[hybrid DFT (HSE06)] In4AlAs5 (Cm), +0.75% biaxial strain in the (100) plane: calculated band gap = 0.75 eV
[PBEsol+DMFT] Pb4Fe3O8Cl (P4/mmm), at 6 GPa: calculated band gap = 1.00 eV
[hybrid DFT (HSE06)] CoRh4Ni2Cu (P4mm), on the lattice of CoPt4Ni2Cu: calculated band gap = 0.00 eV
[TASK] Mg2CdZnS4 (P3m1), +2.4% biaxial strain in the (0001) plane, other dimensions held: calculated band gap = 3.50 eV
[DFT (r2SCAN)] Ag2HgGeSSe3 (Cm): calculated band gap = 0.20 eV
[M05-2X] copper niobium sulfide (Cu3NbS4) (I-42m): calculated band gap = 4.02 eV
[hybrid DFT (HSE06)] Mg2GaN (R-3m): calculated band gap = 0.00 eV
[SCAN] TlNbF8 (Amm2): calculated band gap = 2.14 eV
[hybrid DFT (HSE06)] Pb3MgS4 (Pmn2_1): calculated band gap = 1.34 eV
[B1WC] FePSe (P2_1/c), +1.5% uniaxial strain along [001], other dimensions held: calculated band gap = 1.21 eV
[hybrid DFT (HSE06)] Pd4Si (P4/nmm): calculated band gap = 0.00 eV
[DFT (r2SCAN)] ZnWSe4 (Pnc2): calculated band gap = 0.00 eV
[DFT (PBEsol)] Cr2TaMoC4 (Pmm2), +1.5% uniaxial strain along [010], other dimensions held: calculated band gap = 0.00 eV
[HSE06@PBE] anti-CdCl2-type cesium oxide: calculated band gap = 2.28 eV [observed: band gap = 2.1 eV (n-type, approximate)]
[DFT (r2SCAN)] CoNi7 (Fm-3m): calculated band gap = 0.00 eV
[DFT (PBEsol)] Hf2CoAl3 (Cmmm): calculated band gap = 0.00 eV
[r²SCAN+SOC] La2Ni4Sb2CN (C2/m), -1.5% uniaxial strain along [010]: calculated band gap = 0.00 eV
[hybrid DFT (HSE06)] RuAs4 (C222_1): calculated band gap = 1.04 eV
[DFT (r2SCAN)] Pb2SnZnS4 (Pm): calculated band gap = 1.47 eV
[r²SCANh] CdPb2ZnO4 (Imm2): calculated band gap = 2.46 eV
[WC] FeCuC5N6O (I4mm): calculated band gap = 0.91 eV
[hybrid DFT (HSE06)] ZrRuSi (Pnma), +2.4% uniaxial strain along [001], other dimensions held: calculated band gap = 0.00 eV [observed: unstrained ZrRuSi (Fe2P type, P-62m): band gap = 0 eV (a metal, no gap)]
[B3PW91] CsNaCd2P2 (P4mm): calculated band gap = 1.29 eV
[DFT (r2SCAN)] CuSiPS (R3m): calculated band gap = 0.36 eV
[DFT-LDA] Cs3H2F (I4/mmm): calculated band gap = 2.31 eV
[hybrid DFT (HSE06)] MnN2Se2 (P-3m1): calculated band gap = 0.00 eV
[DFT (r2SCAN)] HMnOI (Pmc21), -3% biaxial strain in the (010) plane, other dimensions held: calculated band gap = 1.69 eV
[hybrid DFT (HSE06)] AuCu2Sn3 (P6_3/mmc): calculated band gap = 0.00 eV
[DFT (r2SCAN)] InGa3Sb2As2 (P3m1), +1.2% uniaxial strain along [1-100]: calculated band gap = 0.00 eV
[hybrid DFT (HSE06)] IrSn2 (Fm-3m), -0.75% biaxial strain in the (110) plane: calculated band gap = 0.00 eV [observed: unstrained IrSn2 (Fm-3m): band gap = 0 eV (a metal, no gap)]
[DFT (PBEsol)] FeCo3Au3 (Cm), +3% uniaxial strain along [100], other dimensions held: calculated band gap = 0.00 eV
[PBEsol+DMFT] Mn2Ga2Si (P-3m1), -3% biaxial strain in the (0001) plane, other dimensions held: calculated band gap = 0.00 eV